Computed values

Q: What does r2SCAN + a Boltzmann size-effect model give for orthorhombic LaPd [Cmcm] ((010) single crystal, in-plane transport perpendicular to [100], fully diffuse surface scattering (p = 0)) (remark: not checked against measurements; its bulk resistivity comes from a calculation that missed its lab check)?
A: The square-wire resistivity at 295 K and 5 nm linewidth is 32.2 uOhm cm, the square-wire resistivity at 295 K and 10 nm linewidth is 24.4 uOhm cm and the square-wire resistivity at 295 K and 20 nm linewidth is 20.7 uOhm cm.

Q: What does ωB97X-D3(BJ) give for the gas-phase CuCl + AlI3 ligand-exchange product complex before dissociation into CuI and AlClI2 (singlet state)?
A: The S − ΣS(free reactants) at 298 K, 1 bar is -147.3 J/(mol K), the Cu···Al separation in the additional bonding contact between the reactants is 2.67 Å, the MBO of the extra Cu–Al bond between the two reactants is 0.16, the Cu···I separation in the additional bonding contact between the reactants is 2.45 Å, the MBO of the extra Cu–I bond between the two reactants is 0.76 and the q_Hirshfeld (first reactant fragment) is 0.09 e.

Task: estimate the CCSD(T)//ωB97X-D3(BJ) result for the O⁻ + WF4⁺ ion-pair channel of gas-phase WOF4 under electron impact (remark: not checked against measurements).
Answer: reaction threshold energy from thermochemistry at 0 K 14.83 eV

Task: estimate the r2SCAN ΔSCF on r2SCAN+rVV10 geometries result for a C atom (bonded to H, 2 C and Hf; one of 10 alike) of intact adsorbed HfCp2Cl2 on Ru(0001), with a quarter layer of O in hcp hollows (2×2) (coverage 0.99 per nm²) (remark: its lab check passed, but had no case like this).
Answer: Fermi-referenced C 1s XPS binding energy calibrated to a single measured peak 284.40 eV

Q: What does ωB97M-V//ωB97X-D3(BJ) give for the gas-phase dissociation W(SiMe3)F5⁺ (rearranged) → W(SiMe3)F4⁺ + F (remark: not checked against measurements; a ground state's spin is unsure)?
A: The E_diss at 0 K is 5.26 eV.

Q: What does optB88-vdW//r2SCAN+rVV10 give for HfCl4 adsorbed on a full inhibitor layer of acetylacetone (enol) (bound by Hacac → C5H7O2* + ½ H2; 3.3 per nm²), less one molecule per cell, on clean (110) facet of Mo (surface cell area 1.54 nm²) (remark: not checked against measurements)?
A: The energy of molecular adsorption, with negative values meaning bound is -1.42 eV.

Task: estimate the r2SCAN meta-GGA result for O_i diffusion in cubic NiAl [Pm-3m] (highest saddle point along the three-dimensional migration path, O adjacent to 3 Al and 2 Ni) (remark: rough, from a coarse k-mesh).
Answer: Ω_rel 9.9 Å³

Task: estimate the r2SCAN meta-GGA result for polar orthorhombic (Pca21) Hf0.5Zr0.5O2 ((001) film at 0% biaxial strain, one quasi-random Hf16Zr16O64 cell, lowest unconstrained path found for polarization reversal in 32 formula units) (remark: not checked against measurements).
Answer: ΔE_sw (switching barrier) 36.3 meV per formula unit

Q: What does r2SCAN-D4/SMD//B3LYP-D4 give for the oxidation by aqueous HO2⁻ of the Si-Si bond at a (100)-like SiF2-Si edge site of the H-terminated Si10 cage model of silicon (3 additional explicit water molecules, 1 M etchant, stepwise oxidation) (remark: this method missed its lab check)?
A: The Gibbs free energy of the reactant complex relative to the separated reactants at 25 °C is 24.7 kJ mol⁻¹, the ΔG of the adduct intermediate with respect to the separate reactants at 25 °C is -43.7 kJ mol⁻¹, the second transition-state free energy at 25 °C for silicon–oxygen bond formation with hydrogen transfer and cleavage of the Si–Si and O–O bonds, referenced to infinitely separated reactants is -56.6 kJ mol⁻¹ and the product-complex free energy at 25 °C, referenced to the free reactants is -557.2 kJ mol⁻¹.

Q: What does r2SCAN+rVV10 give for (cyclopentadienyl)tris(dimethylamido)hafnium adsorbed on a full inhibitor layer of 1,2,4-triazole (bound by triazole → C2H2N3* + ½ H2; 5.4 per nm²), less one molecule per cell, on clean (111) facet of Cu (surface cell area 1.48 nm²) (remark: the inhibitors move aside, over an unknown barrier)?
A: The minimum interatomic distance between Hf of the adsorbed molecule and N of the inhibitor layer is 2.39 Å, the height of the precursor Hf atom above the topmost heavy atom of the undisturbed layer is 2.5 Å and the sum of the Bader net atomic charges over the adsorbed molecule is 0.64 e.

Q: What does RPBE on r2SCAN geometries give for the recoil ejection of Si from the surface of Si(100)-(2×1), with one H on each dimer atom (kick along the outward normal to the Si atom, which has 4 Si-Si bonds to the surface and lies 2.61 Å below the highest atom, 1.18 nm² cell at 0 K) (remark: the same calculation in r2SCAN missed its lab check on differences between elements' cohesive energies)?
A: The energy to remove a neutral Si atom to infinity without relaxation is 8.37 eV.

Q: What does a collision-limit estimate on r2SCAN-D4//PBE0-D3(BJ) give for the gas-phase reaction Mo(NtBu)2(OtBu)2 → Mo(NtBu)2(OtBu) + OtBu (remark: not checked against measurements)?
A: The log10 of the upper-bound first-order rate constant (s⁻¹) in the high-pressure limit at 200 °C is -21.2, the log10 of the upper-bound first-order rate constant (s⁻¹) in the high-pressure limit at 300 °C is -13.7 and the log10 of the upper-bound first-order rate constant (s⁻¹) in the high-pressure limit at 400 °C is -8.4.

Q: What does HSE06 on r2SCAN geometries give for a Ga atom (bonded to 5 O at 1.83 to 2.15 Å) (the higher in coupling of 2 such) in Ga2O3 in the amorphous phase (quenched sample no. 2, free of defects) (remark: such values missed their lab check; a learned potential made the glass; the sign means little, as η is near 1)?
A: The C_Q(⁷¹Ga) is 12.6 MHz.

Q: What does harmonic transition-state theory on r2SCAN+rVV10//rev-vdW-DF2 give for the dissociation of adsorbed CpH into adsorbed Cp and H on the Al-terminated Al3Ti(110) surface (remark: the same calculation in rev-vdW-DF2 missed its lab check on barriers)?
A: The log10(k_1/s⁻¹), forward step, T = 200 °C is 7.7, the log10(k_1/s⁻¹), forward step, T = 300 °C is 8.8, the log10(k_1/s⁻¹), forward step, T = 400 °C is 9.6 and the log10 of the reaction probability per gas-surface collision at 300 °C is -1.4.

Q: What does r2SCAN meta-GGA give for an extra Mo atom in amorphous Ta2O5 (mean over cells' lowest sites) (remark: not checked against measurements; a learned potential made the glass)?
A: The (6+/5+) defect level above the top of the valence band is 1.63 eV, the (5+/4+) defect level above the top of the valence band is 2.14 eV, the (4+/3+) defect level above the top of the valence band is 2.66 eV, the (3+/2+) defect level above the top of the valence band is 2.71 eV, the (2+/+) defect level above the top of the valence band is 3.00 eV and the (+/0) defect level above the top of the valence band is 3.39 eV.

Q: What does r2SCAN+rVV10 give for a free-standing (111) film of 5 cation layers cut from polar orthorhombic (Pca21) Hf0.5Zr0.5O2 (polar axis c, Hf and Zr in alternate planes, with 4 H2O taken up on each face and 1 × (H⁺ taken off on the positive face and H⁺ added on the negative face) per 45 Å² cell) (remark: not checked against measurements; some molecules are loosely bound and turn easily; sensitive to the arrangement of H)?
A: The vacuum level difference between the polar faces (positive minus negative) is 0.68 eV and the ΔIP vs. bare film (bulk VBM reference, mean of both surfaces) is -1.72 eV.

Q: What does rev-vdW-DF2 give for Cl in place of one Si atom 5.1 Å below the Si/Ti-terminated Ti5Si3(0001) surface (remark: this method missed its lab check on pure metals)?
A: The substitutional formation energy E_f (μ_Cl from gaseous HCl minus 1/2 H2, μ_Si from bulk solid Si) is 1.99 eV.

Q: What does DFT (PBEsol) give for Sb substituting for Si at the coincidence interface of tetragonal WSi2(110) with Ta-terminated WC-type TaN(0001) (one solute atom per 0.71 nm², matched at 4:9 surface cells, rotated by 0.2°, TaN strained by 3.1% and 2.3%) (remark: the same calculation in r2SCAN missed its lab check; an idealized interface, with no sites tried inside the TaN; the conductor would break within itself first)?
A: The solute-induced change in the work of separation per solute atom in the Rice-Wang model, solute on the WSi2 side after fracture (negative = embrittling) is -2.18 eV.

Task: estimate the r2SCAN meta-GGA result for the copper–oxygen complex (Cu_Ga–O_As) in zinc-blende GaAs (ground-state structure at each charge state q).
Answer: relaxation volume of the defect with charge 0 -20.2 Å³, biaxial strain coefficient of the defect formation energy ((001) plane, tensile positive), lowest value over all orientations, charge state 0 71 meV/%, maximum dE_f/dε over defect orientations for biaxial tensile strain in the (001) plane, charge state 0 121 meV/%, lowest slope of formation energy vs. tensile strain among defect orientations, uniaxial stress along [110], charge 0 11 meV/% and maximum ∂E_form/∂ε over orientations, uniaxial tension along [110] with lateral relaxation, charge state 0 108 meV/%

Q: What does PBEsol (partly with r2SCAN force constants) + T-matrix give for a substitutional scandium dopant (Sc_C) in diamond (C) (q = -1) (remark: not checked against measurements; from a small supercell, whose images affect the defect strongly)?
A: The phonon-scattering resonance frequency f_res is 4.5 THz.

Task: estimate the PBE0-D3(BJ)/SMD//B3LYP-D4 with no outer waters result for the aqueous conversion of [Ga(C2O4)(OH)(H2O)3] (octahedral, singlet, ligand bound by 2 carboxyl O) to [Ga(C2O4)(OH)(H2O)2] (trigonal bipyramidal, singlet, ligand bound by 2 carboxyl O) (balanced by liquid water; ligand, in any protonation state: oxalate) (remark: not checked against measurements).
Answer: standard Gibbs free energy change at 25 °C 7.1 kJ mol⁻¹

Q: What does DFT (PBEsol) give for a perovskite cell of 8 SrTiO3 units with 2 of its strontium atoms replaced by barium (one quasi-random cell, stress-free, space group Cm, pseudocubic axes a ≤ b ≤ c, single domain at 0 K and fixed strain) (remark: the same calculation in r2SCAN+rVV10 missed its lab check; the cell is polar, so this may be a frozen ferroelectric's response; omits the quantum motion that keeps real SrTiO3 non-polar)?
A: The average total (electronic + ionic) dielectric constant is 237, the ε_a(0) is 424, the static dielectric constant along b is 143 and the c-axis static κ is 143.

Task: estimate the r2SCAN with spin–orbit coupling + Boltzmann transport with a constant relaxation time result for Cr3Si-type Nb3Rh (r2SCAN lattice parameters and atomic positions) (remark: the same calculation in r2SCAN missed its lab check on Hall coefficients for a constant mean free path).
Answer: 295 K ordinary Hall coeff. (low field, − for electrons, + for holes) -0.110 ×10⁻¹⁰ m³/C

Task: estimate the harmonic transition-state theory on optB88-vdW//rev-vdW-DF2 result for the reaction SiH2I* → SiHI* + H* on Si-terminated NiSi2(111) (remark: the same calculation in rev-vdW-DF2 missed its lab check on barriers).
Answer: log10(k_1/s⁻¹), forward step, T = 200 °C 4.5, log10(k_1/s⁻¹), forward step, T = 300 °C 5.8, log10(k_1/s⁻¹), forward step, T = 400 °C 6.7 and log10(k_rev/s⁻¹) at 300 °C, per site at unit coverages 7.4